First-principles data

formula & system & method & remark & total electron impact ionisation cross-section at 70 eV [Å²] & total electron impact ionisation cross-section at 100 eV [Å²] & total electron impact ionisation cross-section at 200 eV [Å²] & total electron impact ionisation cross-section at 500 eV [Å²] & total electron impact ionisation cross-section at 1000 eV [Å²] \\
\hline
gaseous LaI3 & name: lanthanum triiodide & binary-encounter-Bethe (BEB) theory on G0W0 levels//ωB97X-D3(BJ) & not checked against measurements & 22.0 & 20.0 & 14.4 & 7.85 & 4.62 \\
gaseous Ge(allyl)2 & name: bis(allyl)germanium & binary-encounter-Bethe (BEB) theory on G0W0 levels//ωB97X-D3(BJ) & not checked against measurements & 20.6 & 19.6 & 15.0 & 8.58 & 5.15 \\
gaseous SiF(NH2)3 & name: triaminofluorosilane & binary-encounter-Bethe (BEB) theory on G0W0 levels//ωB97X-D3(BJ) & not checked against measurements & 12.0 & 12.0 & 9.86 & 5.97 & 3.66 \\
gaseous AsH2(hmds) & name: (bis(trimethylsilyl)amino)arsine & binary-encounter-Bethe (BEB) theory on G0W0 levels//ωB97X-D3(BJ) & not checked against measurements & 33.4 & 31.8 & 24.4 & 13.9 & 8.34 \\
gaseous SnI2 & name: tin diiodide & binary-encounter-Bethe (BEB) theory on G0W0 levels//ωB97X-D3(BJ) & not checked against measurements & 15.6 & 14.0 & 9.85 & 5.28 & 3.08 \\
gaseous CuCl(C2Me2) & name: (2-butyne)chlorocopper & binary-encounter-Bethe (BEB) theory on G0W0 levels//ωB97X-D3(BJ) & not checked against measurements & 15.7 & 15.9 & 13.7 & 8.79 & 5.55 \\
gaseous Cu(acac)(N2) & name: (acetylacetonato)(dinitrogen)copper & binary-encounter-Bethe (BEB) theory on G0W0 levels//ωB97X-D3(BJ) & not checked against measurements & 22.4 & 22.6 & 19.4 & 12.4 & 7.80 \\
gaseous SiH2(SMe) & name: dihydrido(methanethiolato)silicon & binary-encounter-Bethe (BEB) theory on G0W0 levels//ωB97X-D3(BJ) & not checked against measurements & 11.6 & 10.8 & 8.06 & 4.49 & 2.66 \\
gaseous RuCl2(CO) & name: carbonyldichlororuthenium & binary-encounter-Bethe (BEB) theory on G0W0 levels//ωB97X-D3(BJ) & not checked against measurements & 15.2 & 14.9 & 12.0 & 7.11 & 4.33 \\
gaseous Sb(NHMe)3 & name: tris(methylamido)antimony & binary-encounter-Bethe (BEB) theory on G0W0 levels//ωB97X-D3(BJ) & not checked against measurements & 22.4 & 21.6 & 16.8 & 9.75 & 5.87 \\
gaseous SiH2(NH2)2 & name: diaminosilane & binary-encounter-Bethe (BEB) theory on G0W0 levels//ωB97X-D3(BJ) & not checked against measurements & 9.61 & 9.28 & 7.27 & 4.22 & 2.54 \\
gaseous GaCl(NMe2)2 & name: chlorobis(dimethylamido)gallium & binary-encounter-Bethe (BEB) theory on G0W0 levels//ωB97X-D3(BJ) & not checked against measurements & 23.2 & 22.6 & 18.2 & 10.9 & 6.70 \\
gaseous ScHEt2 & name: diethylhydridoscandium & binary-encounter-Bethe (BEB) theory on G0W0 levels//ωB97X-D3(BJ) & not checked against measurements & 17.4 & 16.7 & 13.0 & 7.49 & 4.51 \\
gaseous InFBr & name: bromofluoroindium & binary-encounter-Bethe (BEB) theory on G0W0 levels//ωB97X-D3(BJ) & not checked against measurements & 9.40 & 9.27 & 7.68 & 4.75 & 2.96 \\
gaseous PH(NEtMe)2 & name: bis(ethylmethylamino)phosphine & binary-encounter-Bethe (BEB) theory on G0W0 levels//ωB97X-D3(BJ) & not checked against measurements & 27.1 & 26.2 & 20.5 & 11.9 & 7.17 \\
gaseous tBuNH2 & name: tert-butylamine & binary-encounter-Bethe (BEB) theory on G0W0 levels//ωB97X-D3(BJ) & not checked against measurements & 14.5 & 14.1 & 11.2 & 6.54 & 3.95 \\
gaseous TiCl3(dmp) & name: trichloro(3-dimethylaminopropyl)titanium & binary-encounter-Bethe (BEB) theory on Hartree-Fock orbitals with an ωB97M-V threshold & not checked against measurements & 26.6 & 26.0 & 20.7 & 12.1 & 7.35 \\